{"compound": "KBO2", "space_group": "R-3c, No. 167", "method": "r2SCAN", "εs": 5.4}
{"compound": "BiCl2F", "space_group": "Pnma, No. 62", "method": "r2SCAN+rVV10", "εs": 68.3}
{"compound": "PbICl", "space_group": "C2/m, No. 12", "method": "r2SCAN+rVV10", "εs": 34.6}
{"compound": "TlAgHfTe3", "space_group": "P2_1/m, No. 11", "method": "PBEsol", "εs": 31.5}
{"compound": "Ba2AlTaO6", "space_group": "Fm-3m, No. 225", "method": "r2SCAN", "εs": 24.4}
{"compound": "rhombohedral YOF", "space_group": "R-3m, No. 166", "method": "r2SCAN", "εs": 12.3}
{"compound": "alpha-ZrNCl", "method": "r2SCAN+rVV10", "εs": 16.1}
{"compound": "Na2BaAg2Se3", "space_group": "P-4m2, No. 115", "method": "r2SCAN+rVV10", "εs": 20.6}
{"compound": "Na3VO4", "space_group": "P2_1, No. 4", "method": "r2SCAN", "εs": 6.9}
{"compound": "CsBiTi2O6", "space_group": "P4/mmm", "method": "r2SCAN+rVV10", "εs": 18.2}
{"compound": "LiBeAs", "space_group": "P4/nmm", "method": "r2SCAN", "εs": 15.1}
{"compound": "LiMgH3", "space_group": "R3c", "method": "r2SCAN", "εs": 10.1}
{"compound": "Rb2Ti2O5", "space_group": "C2/m, No. 12", "method": "r2SCAN", "εs": 11.1}
{"compound": "rhombohedral K2LiAlF6", "method": "r2SCAN+rVV10", "εs": 6.2}
{"compound": "LiScSe2", "space_group": "P3m1, No. 156", "method": "r2SCAN", "εs": 14.0}
{"compound": "RbB5C", "space_group": "Pm", "method": "r2SCAN", "εs": 6.8}
{"compound": "K2Cu2HfTe4", "space_group": "C222, No. 21", "method": "r2SCAN+rVV10", "εs": 9.2}
{"compound": "Ba3ZnO4", "space_group": "R3m", "method": "r2SCAN", "εs": 19.5}
{"compound": "AgC4N3", "space_group": "Cmcm, No. 63", "method": "r2SCAN", "εs": 3.6}
{"compound": "ferruccite (NaBF4)", "space_group": "Cmcm, No. 63", "method": "r2SCAN", "εs": 4.1}
{"compound": "sodalite-type LaB3C3", "method": "r2SCAN", "εs": 25.2}
{"compound": "K2Be2O3", "space_group": "P-1, No. 2", "method": "r2SCAN", "εs": 7.8}
{"compound": "K3Nb3O6(BO3)2", "space_group": "P31m, No. 157", "method": "r2SCAN", "εs": 23.4}
{"compound": "Ga2Se2S", "space_group": "Imm2, No. 44", "method": "r2SCAN+rVV10", "εs": 9.9}
{"compound": "K2PdP2", "space_group": "Cmcm", "method": "r2SCAN+rVV10", "εs": 10.9}
{"compound": "Na2TiO3", "space_group": "C2/m, No. 12", "method": "r2SCAN", "εs": 37.9}
{"compound": "CsAsTeO6", "space_group": "P312, No. 149", "method": "r2SCAN", "εs": 7.3}
{"compound": "Na2(NO2)(NO3)", "space_group": "C2, No. 5", "method": "r2SCAN", "εs": 6.2}
{"compound": "CsCu3S2", "space_group": "P-3m1, No. 164", "method": "r2SCAN+rVV10", "εs": 6.5}
{"compound": "HgV2O6", "space_group": "P-1", "method": "r2SCAN+rVV10", "εs": 11.6}
{"compound": "NaLiBi2Te4", "space_group": "R-3m, No. 166", "method": "r2SCAN", "εs": 81.8}
{"compound": "SrB2C2", "space_group": "I4/mcm, No. 140", "method": "r2SCAN+rVV10", "εs": 17.6}